Calculated properties

Crystal & Space group & System & Functional & Calculated minimum vertical band gap [eV] \\
\hline
InAlPAs & Pmm2 & +1% biaxial strain parallel to (001) & M06-SX & 1.939 \\